Calculated properties

Pu2TlI6 (P-31m, #162)
functional: DFT-HSE06
calculated direct gap E_g^dir: 0.53 eV

Ta2MnFe3 (P63/mmc)
functional: DFT-r2SCAN
μ_0M: 0.30 T
spin polarization ratio at the Fermi level: -1 %

BaZn2Ga (Amm2)
functional: DFT-r2SCAN
main component V_zz of the EFG tensor at Ga: -3.40 ×10²¹ V/m²
(V_xx − V_yy)/V_zz at the Ga site: 0.88
magnitude of e²qQ/h at the Ga site: 14.1 MHz
frequency of the uppermost Ga NQR line: 7.89 MHz

NiLi2Cl4 (Cmmm, #65)
functional: r2SCAN+U
total magnetic moment per atom: 0.00 μ_B/atom

TaCu2AgS4 (I-42m, #121)
functional: DFT-r2SCAN
centre of gravity of the occupied S 3p states with respect to the top of the valence band: -3.84 eV

MoRb2Cl2F4 (C2/m, #12)
functional: DFT-HSE06
calculated band-gap energy: 2.61 eV

Al10Pd2Ca (Cmcm, #63)
functional: DFT-r2SCAN
E_form: -0.40 eV/atom

ZnIr4Sc3 (P4/mmm, #123)
functional: DFT-r2SCAN
Fermi-level density of states g(E_F) in the presence of SOC: 0.25 per eV per atom
SOC-corrected cohesive energy: 5.77 eV/atom

PbAgLu (P-62m, #189)
functional: DFT-r2SCAN
real dielectric function ε_1(633 nm): 11
imaginary part of the relative permittivity at 633 nm: 22

SrCr4S7 (P21)
functional: DFT-r2SCAN
energy above the convex hull: 28 meV/atom
cohesive energy per atom: 4.29 eV/atom
D_calc: 3.81 g/cm³

Co4FeTi3 (P4/mmm, #123)
functional: DFT-r2SCAN
average volume per atom: 12.9 Å³/atom

PdSrO3 (Cmcm, #63)
functional: DFT-r2SCAN
conduction-band density-of-states effective mass: 6.0 m_e
conduction-band effective DOS at 300 K: 3.7e+20 cm⁻³
energy of the next conduction band above the lowest one: 0.00 eV
hole mass: 2.5 m_e
hole DOS mass m_dh: 5.2 m_e
effective density of states for holes at T = 300 K: 3e+20 cm⁻³

EuGeRuO6 (P312, #149)
functional: DFT-HSE06
calculated band-gap energy: 2.54 eV

CaAu4Zn2Al (R-3m)
functional: DFT-r2SCAN
occupation n_5d per Au atom: 9.7
E_F-referenced center of mass of the occupied Au 5d partial DOS: -5.13 eV
occupation n_3d per Zn atom: 10
E_F-referenced center of mass of the occupied Zn 3d partial DOS: -7.67 eV
occupation n_3p per Al atom: 2.7
E_F-referenced center of mass of the occupied Al 3p partial DOS: -4.65 eV

V2CrScO6 (P1, #1)
functional: r2SCAN+U shifted to the HSE06 gap
static refractive index n(0): 2.23
high-frequency dielectric constant ε_∞: 4.98
index of refraction n for 589 nm light: 2.34
zero-frequency electronic birefringence Δn(0): 0.087
Δn at 589 nm: 0.112
Abbe value: 11

Ag2Al (Pnma)
functional: DFT-r2SCAN
ε″ (interband, 3 eV): 8.9
ε″ (interband, 5 eV): 3.9